Q: What does LAK on r2SCAN geometries give for a Ga atom (bonded to 5 O; 3.80 Å from the defect) at an O vacancy holding one H (charge -1; as H on metal; the missing O was bonded to 3 Ga; nearest metals Ga at 1.5 Å, Ga at 1.7 Å, Ga at 2.2 Å, Ga at 2.9 Å and Ga at 3.4 Å) in amorphous Ga2O3 (remark: such values missed their lab check; a learned potential made the glass; metals trap two of the electrons, and in HSE06 such forms are almost never as stable as charge +1; includes a lasting rearrangement of the glass)?
A: The C_Q(⁷¹Ga) is 17.1 MHz.

Task: estimate the r2SCAN-D4//ωB97X-D3(BJ) result for the gas-phase dissociation SiI(OMe) → SiI + OCH3 (remark: not checked against measurements).
Answer: energy required to break the bond at T = 0 K 4.40 eV

Task: estimate the rev-vdW-DF2 result for HCOOH* → COOH* + H* on Mo(110) precovered with 5.3 Cl/nm² (periodic surface cell of 1.12 square nanometres) (remark: this method missed its lab check on clean surfaces' barriers; the barrier may be too high, as the path starts above the reactants' lowest state; the layer rearranges into a higher form than its reference, and a lower one may exist).
Answer: E_TS − E(separately adsorbed products) 0.89 eV and TS energy shift, covered minus clean surface, gas-referenced 0.58 eV

Task: estimate the PBEsol ΔSCF on r2SCAN+rVV10 geometries result for a C atom (in CH3; bonded to 3 H, and to Si of the surface) of reacted AlMe3 (split into C2H6AlF (with F from the slab, on F) and CH3 (on Si)) on Si(100)-(2×1) with the dangling bond of every dimer atom saturated by one F (adsorbed at a surface density of 0.85 × 10¹⁴ per cm²) (remark: its lab check passed, but had no case like this; other products may be lower).
Answer: C 1s core-electron binding energy (CEBE) from the adsorbate-free substrate's vacuum level on a scale anchored to one measured line 289.93 eV

Task: estimate the unimolecular rate theory on r2SCAN-D4//PBE0-D3(BJ) result for gaseous OCHNCO (10 Pa in N2 carrier gas at 100 Pa) (remark: the same calculation in ωB97M-V missed its lab check on main-group rates; faster routes may be missing).
Answer: log10(k_tot/s⁻¹) for one-step unimolecular decomposition at 100 °C -17.0, log10(k_tot/s⁻¹) for one-step unimolecular decomposition at 200 °C -10.5, log10(k_tot/s⁻¹) for one-step unimolecular decomposition at 300 °C -6.4, log10(k_tot/s⁻¹) for one-step unimolecular decomposition at 400 °C -3.6 and decomposition temperature at a total one-step unimolecular rate of 0.01 s⁻¹ 475 °C

Q: What does r2SCAN-D4/SMD//B3LYP-D4 give for the aqueous cleavage of the Si-N bond of Si(OPO(OH)2)(OH)2-NHSiH3 (a cluster model of nitride in phosphoric acid) by HF2⁻ (3 additional explicit waters, etchant concentration 1 mol/L, associative mechanism, alternative to the lowest-energy path located) (remark: this method missed its lab check; ωB97M-V's Si-N barriers are far below those from measured etch rates)?
A: The ΔG‡ at 25 °C (maximum rise in G from the reactants or any prior minimum) is 30.5 kJ mol⁻¹.

Q: What does ωB97M-V//ωB97X-D3(BJ) give for gaseous SnMe2(O2CH) (name: (formato)dimethyltin) (remark: not checked against measurements)?
A: The electron affinity (adiabatic) is 2.30 eV.

Q: What does detailed balance with unit sticking on rev-vdW-DF2 give for C2H6 adsorbed on Si-terminated ZrSi2(021) (axes c < a < b) (remark: this method missed its lab check on binding energies)?
A: The log10 k_des(200 °C) in s⁻¹ is 12.0, the log10 k_des(300 °C) in s⁻¹ is 12.2 and the log10 k_des(400 °C) in s⁻¹ is 12.3.

Task: estimate the HSE06-D3(BJ)//r2SCAN+rVV10 result for the reaction N-H* + hexyne → N-(hexyne·H)* (hexyne = 3-hexyne) on AlN(0001) slab in which three of every four top aluminum atoms carry NH2 and the fourth carries NH3 (1.00 nm² periodic slab model) (remark: r2SCAN+rVV10 missed its lab check on barriers; a higher saddle may lie on the way; a lower path may exist; the polar slab has an unscreened field).
Answer: energy barrier with respect to the adsorbed state 2.01 eV and E_TS relative to the separated reactants 1.46 eV

Q: What does ωB97M-V//r2SCAN+rVV10 give for the reaction N-H* + Si(nPr)Cl3 → N-Si(nPr)Cl2* + HCl (first ligand exchange) on β-Si3N4(0001) with 6.0 NH2 and 6.0 NH per nm² (1.50 nm² cell) (remark: r2SCAN+rVV10 missed its lab check on barriers)?
A: The activation energy with respect to the adsorbed reactant is 0.55 eV and the E_TS relative to separated reactants is -0.04 eV.

Task: estimate the r²SCAN result for an In atom (bonded to 5 O; 2.65 Å from the defect) at interstitial H (charge -1; as a hydroxyl; nearest metals Zn at 2.4 Å, Ga at 2.5 Å, In at 2.6 Å, In at 2.7 Å and Zn at 3.0 Å) in amorphous InGaZnO4 (cooled at 3 K/ps) (remark: not checked against measurements; a learned potential made the glass; it may ionize in a larger cell; metals trap two of the electrons, and in HSE06 such forms are almost never as stable as charge +1; includes a lasting rearrangement of the glass; without the cell's charged background, about 0.2 eV higher per unit of positive charge; with the core hole its sign may differ).
Answer: initial-state In 1s core-level binding energy shift relative to the In average in the defect-free film 0.51 eV and In 1s binding energy shift in the initial-state approximation, relative to the same atom without the defect -0.04 eV

Q: What does r2SCAN with HSE06 band edges give for H on O's site in bixbyite In2O3 (space group Ia-3) (with the pure elements as reservoirs) (remark: not checked against measurements)?
A: The energy of defect formation with the Fermi level at the gap centre is 2.21 eV and the lowest-formation-energy charge state at midgap is 1 e.

Task: estimate the r2SCAN + transition-state theory with a kT/h prefactor result for a •N≡Ga3 center near the interface of Al2O3 on GaN(0001) (1.1 Å into the GaN from interface 2, the N face, (000-1), of GaN against Al2O3, total charge 0, reaction: N-H + H′2 → N-H′ + HH′) (remark: one path at one site in one model; not checked against measurements).
Answer: log10(k_forward [s⁻¹]), ZPE included, at 125 °C -9.1, log10(k_forward [s⁻¹]), ZPE included, at 400 °C 0.1, log10 of the ZPE-corrected reverse rate constant in s⁻¹ at 125 °C -9.1 and log10 of the ZPE-corrected reverse rate constant in s⁻¹ at 400 °C 0.1

Task: estimate the HSE06 result for the Cl_{C} defect in 4H-SiC (space group P63mc, hexagonal) (4H polytype, charge +2, spin 1/2, on the hexagonal site of C, about Cs symmetry, nucleus: C with 4 Si at 1.83 to 1.90 Å, 1.83 Å from the atom with the most spin, mean of 2 alike).
Answer: ¹³C isotropic hyperfine parameter a_iso 15.1 MHz, anisotropic ¹³C HFC A_aniso (A∥ = A_iso + 2A_aniso) 2.32 MHz, ∫(ρ↑ − ρ↓) dV over the atom's Voronoi cell 0.027 electrons, site-projected net spin of s character (PAW sphere) 0.002 electrons and integrated p spin density inside the atomic PAW sphere 0.005 electrons

Task: estimate the r²SCAN result for an O atom (neighbours Ga at 1.85 Å (which has 4 O), In at 2.03 Å (5 O), In at 2.08 Å (5 O); 3.81 Å from the defect) at interstitial H (charge -1; as H on metal; nearest metals Zn at 1.7 Å, In at 1.9 Å, Ga at 2.4 Å, Zn at 3.2 Å and In at 3.3 Å) in amorphous indium gallium zinc oxide with an atomic ratio of In:Ga:Zn = 3:1:2 (remark: not checked against measurements; a learned potential made the glass; usually not the lowest form at this charge; without the cell's charged background, about 0.2 eV higher per unit of positive charge; with the core hole its sign may differ).
Answer: initial-state O 1s core-level binding energy shift relative to the O average in the defect-free film 0.09 eV and O 1s binding energy shift in the initial-state approximation, relative to the same atom without the defect -0.34 eV

Task: estimate the transition-state theory on optB88-vdW//r2SCAN+rVV10 result for the reaction Ru(EtCp)2 → C14H17Ru* + H* (by C-H scission, on the surface's metal atoms; Ru(EtCp)2 = bis(ethylcyclopentadienyl)ruthenium) at a full inhibitor layer of hexanethiol (bound by HexSH → C6H13S* + ½ H2; 5.6 per nm²) on clean (100)-oriented TiN surface (1.78 nm² periodic slab, gas held at 10 Pa) (remark: not checked against measurements; from a constrained structure, not a true saddle; its electronic state is in doubt; with estimated vibrations).
Answer: Arrhenius parameter E_a for the rate constant from the adsorbed state at 250 °C 6.93 eV and log10 k_fwd (k_fwd in s⁻¹, adsorbed reactant) at 250 °C -53.2

Task: estimate the r2SCAN on r2SCAN+rVV10 geometries result for a surface Ir atom (bonded to 9 Ir, and to Cl of the adsorbate; 1.2 Å below the adsorbate-free surface's top heavy atom) beside intact adsorbed SiCl4 on Ir(111) with one fcc-bound O atom per four top-layer Ir atoms (2×2 periodicity) (adsorbed at a surface density of 0.98 × 10¹⁴ per cm²) (remark: at best metastable, as a reacted form is lower).
Answer: Bader effective charge of iridium in the ground state 0.00 e and Q_Bader of Ir (final state, incl. core-hole charge) -0.15 e

Q: What does ωB97X-D3(BJ) give for gaseous CrBr4 (name: chromium tetrabromide)?
A: The Hirshfeld charge of the chromium atom is 0.41 e, the net charge on each Br atom from Hirshfeld population analysis is -0.10 e, the Hirshfeld N_α − N_β for the Cr atom is 2.01 and the Hirshfeld spin population per Br atom is 0.00.

Task: estimate the PBEsol ΔSCF on r2SCAN+rVV10 geometries result for a C atom (in C2H6In; bonded to 3 H and In, and to Ti of the surface) of reacted InMe3 (split into C2H6In (on Si and Ti) and CH3 (on Si)) on bare TiSi2 (001) substrate (C54 phase) (adsorbed at a surface density of 0.64 × 10¹⁴ per cm²) (remark: its lab check passed, but had no case like this; the thin slab distorts; the surface is metastable, as it has a lower form; other products may be lower).
Answer: binding energy E_b of the carbon 1s level with respect to the Fermi energy after calibration to one experimental line 284.02 eV

Q: What does r2SCAN+rVV10 give for the reaction Si-C + H2O → Si-OH + H-C of one molecule with one Si-C bond in OSG (SiCOH) with a Si-CH2-Si to Si-O-Si ratio of 1:3 (Si32C16O48H32 cell) (precursor complex at one representative site, r(Si–C) = 1.87 Å, first shell of attacked Si: 2 O + 2 C, of leaving C: 2 H + 2 Si, at 108°, 108° and 120° from the C–Si bond) (remark: the glass is a bond-switching model)?
A: The separation between the Si under attack and the departing C is 1.88 angstrom, the r(Si_attacked–O_molecule) is 3.93 angstrom, the d(O_molecule–H_transferred) is 0.97 angstrom and the distance between the leaving C and the transferred H is 3.16 angstrom.

Task: estimate the r2SCAN+rVV10 result for GaMe3 adsorbed on GaN(0001), with NH2 on three in four of the top Ga atoms and NH3 on the rest (coverage 0.95 per nm², intact) (remark: the slab has an unscreened polarization field).
Answer: shortest bond from adsorbate Ga to surface N 2.30 angstrom and largest adsorption-induced change in Ga-C bond length 0.025 angstrom

Task: estimate the TASK result for B19 MoRh (remark: not checked against measurements; the lattice has imaginary phonons at 295 K in one or more functionals).
Answer: (ρ₀λ)_a, constant mean free path 6.67 ×10⁻¹⁶ Ω m², ρλ along the b axis at constant λ 5.17 ×10⁻¹⁶ Ω m², product of bulk resistivity and electron mean free path for current along c, with constant mean free path 7.30 ×10⁻¹⁶ Ω m² and orientation-averaged ρ₀λ figure of merit in the constant-mean-free-path approximation 6.24 ×10⁻¹⁶ Ω m²

Q: What does PBE0-D3(BJ)//ωB97X-D3(BJ) give for H atom loss from gaseous GeH2I2 to form GeHI2 (remark: not checked against measurements)?
A: The energy required to break the bond at T = 0 K is 3.07 eV.

Task: estimate the r2SCAN+rVV10//rev-vdW-DF2 result for IrH(CO)3* + H* -> Ir(CO)3* + H2* on Al/Ir-terminated IrAl (110) (remark: this method puts whole depositions too far uphill).
Answer: energy change of the surface reaction, each species adsorbed on its own 0.79 eV

Q: What does r2SCAN ΔSCF on r2SCAN+rVV10 geometries give for a surface Zr atom (bonded to 6 O, and to Cl of the adsorbate; 1.6 Å below the adsorbate-free surface's top heavy atom; one of 2 alike) beside reacted Si(nPr)Cl3 (split into C3H7Cl2Si (on O and Zr) and Cl (on Zr)) on hydroxylated monoclinic ZrO2(-111), with 4.5 bridging OH per nm² (coverage 0.75 per nm²) (remark: its lab check passed, but had no case like this; its calibration, in a metal, may not carry over; other products may be lower; less sure for a transition metal in a compound)?
A: The Zr 3d5/2 core-electron binding energy (CEBE) from the adsorbate-free substrate's vacuum level on a scale anchored to one measured line is 186.20 eV.

Task: estimate the transition-state theory on ωB97M-V//r2SCAN+rVV10 result for trichloro(cyclopentadienyl)hafnium adsorbed on SiOCH, modeled as methylated amorphous SiO2 with 2.8 Si-CH3 and 1.4 OH per nm² (1.45 nm² periodic slab model) (remark: not checked against measurements; one patch of a glass that a learned potential made; the slab may have a lower form).
Answer: activation energy of non-dissociative desorption at 250 °C (Arrhenius) 0.78 eV, 150 °C rate constant for desorption as the intact molecule, as log10(k/s⁻¹) 9.4, 250 °C rate constant for desorption as the intact molecule, as log10(k/s⁻¹) 11.1, 350 °C rate constant for desorption as the intact molecule, as log10(k/s⁻¹) 12.3 and 450 °C rate constant for desorption as the intact molecule, as log10(k/s⁻¹) 13.2

Q: What does PBE0-D3(BJ)//ωB97X-D3(BJ) give for the gas-phase dissociative electron attachment e⁻ + W(vinyl)Cl5 → W(vinyl)Cl4 + Cl⁻ (remark: not checked against measurements)?
A: The thermochemical threshold at 0 K is -1.58 eV.

Task: estimate the LDA result for polar orthorhombic (Pca21) Hf0.5Zr0.5O2 with Ce on 6.25% of the cation sites (Hf15Zr15Ce2O64 SQS (one configuration), (111) film strained biaxially by +3%, collective polarization reversal, anions crossing the cation planes, Pbcm-mediated) (remark: the same calculation in r2SCAN+rVV10 missed its lab check; real films switch at far lower fields).
Answer: intrinsic E_c from the steepest slope of the path (forward) 17.2 MV/cm and intrinsic coercive field for backward switching, from the steepest slope of the energy path 17.7 MV/cm

Q: What does transition-state theory on optB88-vdW//r2SCAN+rVV10 give for the reaction HfCl4 → HfCl3* + Cl* at a full inhibitor layer of ethanol (bound by EtOH → C2H5O* + ½ H2; 5.7 per nm²) on bare ruthenium(0001) (1.57 nm² periodic slab, gas held at 10 Pa) (remark: not checked against measurements; a higher saddle may lie on the way; from a constrained structure, not a true saddle; the inhibitors move aside, over an unknown barrier; the top may be a constrained point on the way into the layer; with estimated vibrations)?
A: The log10 k_fwd (k_fwd in s⁻¹, adsorbed reactant) at 250 °C is 8.1.

Task: estimate the DD-RSH-CAM result for the Cl_{i} defect in h-BN (space group P63/mmc, hexagonal) (remark: a lower state may be missing; this method missed its lab check on levels).
Answer: 0–0 transition energy for electron capture starting from charge state 0 4.22 eV, reorganisation energy λ for electron capture by a centre of charge 0 1.21 eV, mean phonon energy of the q → q − 1 electron-capture transition with q = 0 95 meV, lower bound on the Huang–Rhys factor S for electron capture in charge state 0 12.7, classical ΔE_b for nonradiative electron capture at charge 0 1.86 eV and PL peak position for radiative electron capture by the 0 charge state 3.01 eV

Q: What does r2SCAN+rVV10 give for the band of the skeletal bend at CH bonded to two C (mixed with the C-C stretch of CH bonded to two C; bend of CH bonded to two C; the highest in wavenumber of 3 such; one mode per cell) at the reacting site after the step OH* + aniline → NHPh* + H2O on hydroxylated m-HfO2(-111) with 2.3 terminal and 2.3 bridging OH groups per nm² (slab model with a cell area of 1.3 nm²) (remark: the product may have lower forms)?
A: The weight of the assigned motion in the band is 30 %.

Q: What does RPBE//PBE0-D3(BJ) give for the gas-phase reaction Al(dmap)(CH3)2 → Al(CH3N(CH3)CH2CH(CH2)O)(CH3) + CH4 (dmap: 1-dimethylamino-2-propoxide) (remark: not checked against measurements)?
A: The reaction enthalpy Δ_rH at T = 298 K is 84.2 kJ mol⁻¹.